Q: What does PBEsol on HSE06 geometries give for Al on Si's site in alpha-quartz SiO2 (P3221) (charge +1, spin 1, about C2 symmetry, nucleus: O with 2 Si at 1.59 to 1.63 Å, 2.54 Å from the atom with the most spin, mean of 2 alike) (remark: HSE06, which gave the structure, may spread the hole too far)?
A: The isotropic ¹⁷O hyperfine constant A_iso is -3.00 MHz, the A_dip(¹⁷O) (A∥ = A_iso + 2A_dip) is -6.80 MHz, the CQ(¹⁷O) is -4.37 MHz and the integrated spin magnetization in the atom's Voronoi volume is 0.083 electrons.

Task: estimate the HSE result for carbon incorporated on the oxygen sublattice adjacent to carbon incorporated on the oxygen sublattice in monoclinic HfO2 (P21/c) (charge +1, spin 1/2, on the O site with 3 Hf at a mean 2.08 Å and the O site with 3 Hf at a mean 2.08 Å, about C1 symmetry, nucleus: O with 4 Hf at 2.13 to 2.30 Å, 2.73 Å from the atom with the most spin).
Answer: isotropic ¹⁷O hyperfine constant A_iso -6.73 MHz, A_dip(¹⁷O) (A∥ = A_iso + 2A_dip) -2.11 MHz, CQ(¹⁷O) -0.81 MHz, nuclear quadrupole coupling asymmetry η 0.45, integrated spin magnetization in the atom's Voronoi volume 0.016 electrons and PAW-sphere s spin population of the atom 0.001 electrons